Simulation summary

Within r²SCAN shifted to the HSE06 gap, MgHfO3 (#63) is found to have an index of refraction for a-polarized light (589 nm) of 2.01, a real part of the refractive index for E ∥ b at 589 nm of 1.99 and a refractive index nc at 589 nm of 1.96.
YMgRhSi2 (#12) was studied in r²SCAN, where its cell volume per atom equals 18.4 Å³/atom.
BaIrTeO6 (#149) was studied in r²SCAN, where its number of electrons in occupied 5p states per Te atom equals 1.3, its centre of gravity of the occupied Te 5p states with respect to the top of the valence band equals -6.74 eV, its number of electrons in occupied 2p states per O atom equals 5.0 and its centre of gravity of the occupied O 2p states with respect to the top of the valence band equals -4.11 eV.
Within r²SCAN, BaSrRh2Sn2 (#99) is found to have an average QTAIM charge of Ba of 1.14 e, an average QTAIM charge of Sr of 1.31 e, an average QTAIM charge of Rh of -0.84 e and an average QTAIM charge of Sn of -0.39 e.